Computed values

H-covered Ge(001)-2×1, reaction GeH2(g) + H* → GeH3* (insertion in a surface bond) at a surface Sn atom next to Ge, 2.56 nm² cell by rev-vdW-DF2//r²SCAN+rVV10 (remark: not checked against measurements) → pre-reaction adsorption energy, negative when bound -0.99 eV, reaction energy from separated reactants to product -2.23 eV
α-cristobalite SiO₂(101) surface with 4.9 single silanol groups/nm², reaction O-H* + SiMe2(OMe)2 → O-SiMe2(OMe)* + MeOH (first ligand exchange), A_cell = 1.63 nm² by HSE06-D3(BJ)//r²SCAN+rVV10 (remark: not checked against measurements) → reactant Ead (negative for exothermic adsorption) -1.00 eV, E(separated products) − E(separated reactants) -0.60 eV, E_rxn at the preferred site among those considered (non-interacting reactants to non-interacting products) -0.75 eV, ΔE_rxn from separated reactants to products still adsorbed on the surface -1.24 eV, volatile by-product desorption energy 0.64 eV